Calculated properties

reaction Ni(EtCp)* → Ni* + (EtCp)* on Al-terminated NiAl(100) / harmonic transition-state theory on r2SCAN+rVV10//rev-vdW-DF2 (remark: the same calculation in rev-vdW-DF2 missed its lab check on barriers) / log10(k1/s⁻¹), forward step, T = 200 °C -5.6 / log10(k1/s⁻¹), forward step, T = 300 °C -2.5 / log10(k1/s⁻¹), forward step, T = 400 °C -0.4 / log10 of the backward rate constant in site⁻¹ s⁻¹ at 300 °C and unit coverages -0.1
wurtzite GaN in P63mc, Mn on Ga's site next to a vacancy of N, charge +1, spin 2, about Cs symmetry, nucleus: N with 1 Mn at 1.93 Å and 3 Ga at 1.98 Å, 1.93 Å from the atom with the most spin / PBEsol on HSE06 geometries / ¹⁴N isotropic hyperfine coupling constant -1.74 MHz / dipolar hyperfine coupling T of ¹⁴N (A∥ = A_iso + 2T) -1.12 MHz / e²Qq/h (¹⁴N) 0.82 MHz / integrated spin magnetization in the atom's Voronoi volume 0.003 electrons